Calculated properties

Silicon substituting for hafnium neighboring zirconium substituting for hafnium in monoclinic hafnia (defect charge +1, electron spin 1/2, point symmetry ~C1) was studied in HSE06, where its net spin magnetization summed over all Hf sites equals -0.02 electrons, its net spin magnetization summed over all O sites equals 1.03 electrons, its net spin magnetization summed over all Si sites equals -0.01 electrons and its net spin magnetization summed over all Zr sites equals 0.00 electrons.